Calculated properties

| Formula | Case | Functional | Remark | IIR per cell (E ⊥ surface) [km/mol] |
|---|---|---|---|---|
| alpha-cristobalite SiO₂ (101) surface carrying 4.9 × 10¹⁴ single silanols/cm² | band of the O-H stretch of OH bonded to Hf (the highest in wavenumber of 3 such; one mode per cell) at the reacting site before the step Hf-O-H* + SiCl4 → Hf-O-SiCl3* + HCl (earlier: HfCl4 binds at O-H and loses Cl as HCl, then H2O replaces the grafted group's Cl with OH, releasing HCl (three times)), in-plane cell area of 1.6 nm² | rev-vdW-DF2 | not checked against measurements | 99 |
| Si(110) covered with hydrogen except at the reacting site | band of the Si-H stretch of SiH bonded to three Si (3 modes per cell) at the reacting site after the step PH3(g) → PH2* + H* (at two bonded surface atoms (bare Si and bare Si)), in-plane cell area of 1.3 nm² | r2SCAN+rVV10 | not checked against measurements; this method's intensities are noisy on Si and Ge, and weak ones by twofold or more; the product may have lower forms | 21 |